r2SCAN predicts that a neutral vacancy on the As sublattice (V_As) (site 5 of 5) in In5GaAs5Sb (Cm, No. 8) (36-atom simulation cell, with respect to the elemental phases) (remark: doubtful) has an E_f of 2.8 eV.
r2SCAN predicts that a neutral Al-on-In antisite in In4GaAl3Sb8 (Fmm2) (32-atom cell) has a mean outward displacement of first-shell atoms from the defect site of -0.116 angstrom and a max. displacement of host atoms of 0.119 angstrom.
r2SCAN predicts that the CaLaCo4Ge4(101) surface (P4/mmm, No. 123) (slab thickness = 14.8 Å) has a work function of 4.4 eV.
PBEsol predicts that V4InC2Sb (P-6m2, No. 187) has an elastic constant C33 of 269.4 GPa, an elastic constant C44 of 87.14 GPa, a ν_VRH of 0.274, a polycrystalline longitudinal sound velocity of 5.822 km s⁻¹, an aggregate shear-wave velocity VS of 3.247 km s⁻¹ and a Debye characteristic temperature from elastic data of 456.4 K.
rVV10 gives a sheet of MgSn3O4 (C2/m, No. 12) (1-layer slab) a directionally averaged hole effective mass (harmonic mean) of 4.145 m_0.
r2SCAN gives a neutral vacancy on the W sublattice (V_W) (next to 6 Mo and 2 W) in ordered NbW2.5Mo2.5 (C2/m, No. 12) (36 atoms per supercell) a mean outward displacement of first-shell atoms from the defect site of 0.006 angstrom and a max. displacement of host atoms of 0.029 angstrom.
HSE06 gives Y10FeNiTe8 (P4/m, No. 83) an E_form of -1.2 eV per atom.
optB88-vdW gives a sheet of Ca2MnI6 (R-3, No. 148) (2-layer) a largest single-site spin moment (m_max) of 4.588 Bohr magnetons.
MACE-MPA-0 (machine-learned potential) predicts that the oP10-iron tetraboride(010) surface (slab thickness = 7.9 Å) has a specific surface energy of 3.1 J/m².
r2SCAN predicts that a neutral vacancy on the Ge sublattice (V_Ge) in Ni3GeSi2 (P21/m, No. 11) (24 atoms per supercell) has a N(E) within ~0.4 eV of EF of 0.259 states/eV per atom.
WC gives a neutral Ga antisite on the As site (Ga_As) in Ga4NP2As (P-4m2, No. 115) (32 atoms per supercell) (remark: doubtful: the moment doesn't fit the electron count, so bands are partly filled on this k-mesh) a total magnetization of the cell of 0.609 Bohr magnetons and a largest single-site spin moment (m_max) of 0.056 Bohr magnetons.
r2SCAN predicts that a neutral vacancy on the Co sublattice (V_Co) in LaCoAs2 (I4/mmm, No. 139) (32 atoms per supercell) (remark: doubtful: the cells may differ in a second way, such as a distortion that only some of them made, so their differences needn't come from the stated change) has a max. displacement of host atoms of 0.175 angstrom.